DFT results

Compound	Case	Method	Remark	Slope of the formation energy with tensile biaxial strain in the (001) plane (charge 0) [meV/%]	Slope of the formation energy with tensile strain under uniaxial stress along [100] (charge 0) [meV/%]
baddeleyite-type hafnium oxide	Nb on the Hf site paired with S on the O site (Nb_Hf–S_O), in its lowest form at each charge	r²SCAN	the supercell may bias an open shell's anisotropy; not checked against measurements	-244	-14